Calculated properties

B2GP-PLYP-D3(BJ)//ωB97X-D3(BJ) predicts that gaseous MoCl(NCMe) (name: (acetonitrile)chloromolybdenum) (remark: a ground state's spin is unsure) has an electronic energy of the quartet relative to the sextet of 0.01 eV.
PBE0-D3(BJ)//ωB97X-D3(BJ) predicts that gaseous FeS2⁻ (sextet, anion of: iron disulfide) (remark: the quartet is spin-contaminated, so the true gap may differ much) has an electronic energy of the quartet relative to the sextet of 0.39 eV.
ωB97M-V//ωB97X-D3(BJ) predicts that gaseous Fe(OH)(Me-amd)⁺ (sextet, cation of: (N,N'-dimethylacetamidinato)(hydroxo)iron) (remark: the quartet is spin-contaminated, so the true gap may differ much) has an electronic energy of the quartet relative to the sextet of 0.30 eV.
B2GP-PLYP-D3(BJ)//ωB97X-D3(BJ) predicts that gaseous Cr(CO)4⁺ (sextet, cation of: tetracarbonylchromium) (remark: a ground state's spin is unsure) has an electronic energy of the quartet relative to the sextet of 0.16 eV.
ωB97M-V//ωB97X-D3(BJ) gives gaseous FeO(OH) (name: hydroxooxoiron) (remark: the quartet is spin-contaminated, so the true gap may differ much; a ground state's spin is unsure) an electronic energy of the quartet relative to the sextet of 0.01 eV.
r²SCAN-D4//ωB97X-D3(BJ) predicts that gaseous ReS (name: rhenium monosulfide) (remark: a ground state's spin is unsure) has an electronic energy of the quartet relative to the sextet of 0.53 eV.
B2GP-PLYP-D3(BJ)//ωB97X-D3(BJ) predicts that gaseous Mo(NH3)⁻ (sextet, anion of: amminemolybdenum) (remark: the quartet is spin-contaminated, so the true gap may differ much; spin-contaminated; the ion is at best metastable) has an electronic energy of the quartet relative to the sextet of 0.50 eV.
B2GP-PLYP-D3(BJ)//ωB97X-D3(BJ) gives gaseous Fe(acac)2⁺ (sextet, cation of: bis(acetylacetonato)iron) an electronic energy of the quartet relative to the sextet of 0.41 eV.
ωB97M-V//ωB97X-D3(BJ) predicts that gaseous ReBr3⁻ (sextet, anion of: rhenium tribromide) has an electronic energy of the quartet relative to the sextet of 0.28 eV.
r²SCAN-D4//ωB97X-D3(BJ) predicts that gaseous FeCl2(CO)2⁺ (sextet, cation of: dicarbonyldichloroiron) (remark: a ground state's spin is unsure) has an electronic energy of the quartet relative to the sextet of -0.03 eV.
ωB97M-V//ωB97X-D3(BJ) gives gaseous FeI (name: iron monoiodide) (remark: a ground state's spin is unsure) an electronic energy of the quartet relative to the sextet of -0.26 eV.
ωB97M-V//ωB97X-D3(BJ) predicts that gaseous Mo(acac) (name: (acetylacetonato)molybdenum) (remark: the quartet is spin-contaminated, so the true gap may differ much; a ground state's spin is unsure) has an electronic energy of the quartet relative to the sextet of 0.13 eV.
PBE0-D3(BJ)//ωB97X-D3(BJ) gives gaseous FeF2(CO)⁺ (sextet, cation of: carbonyldifluoroiron) an electronic energy of the quartet relative to the sextet of 0.34 eV.
B2GP-PLYP-D3(BJ)//ωB97X-D3(BJ) predicts that gaseous FeF (name: iron monofluoride) (remark: the quartet is spin-contaminated, so the true gap may differ much; a ground state's spin is unsure) has an electronic energy of the quartet relative to the sextet of 0.34 eV.
ωB97M-V//ωB97X-D3(BJ) predicts that gaseous CoCl2(NH2)⁺ (sextet, cation of: amidodichlorocobalt) (remark: the quartet is spin-contaminated, so the true gap may differ much) has an electronic energy of the quartet relative to the sextet of 0.34 eV.